First-principles data

crystal & symmetry & method & ΔHf [eV/atom] \\
\hline
hexagonal CaLaScCu₆ & P6/mmm & DFT (PBEsol) & -0.08 \\
rhombohedral MnInF₆ & R3̄m & optPBE-vdW & -2.33 \\